compound; symmetry; theory; result
RbBa2Os3O12; R-3m; r2SCAN meta-GGA; "occupation n_2p per O atom 4.8; centre of gravity of the occupied O 2p states with respect to the Fermi energy -4.29 eV"
RaAl2Si2O8; P-3; r2SCAN meta-GGA; "occupation n_3p per Al atom 0.7; normalized first moment of the occupied Al 3p projected density of states about the VBM -3.25 eV; occupation n_3p per Si atom 0.9; normalized first moment of the occupied Si 3p projected density of states about the VBM -3.66 eV; occupation n_2p per O atom 5.2; normalized first moment of the occupied O 2p projected density of states about the VBM -2.08 eV"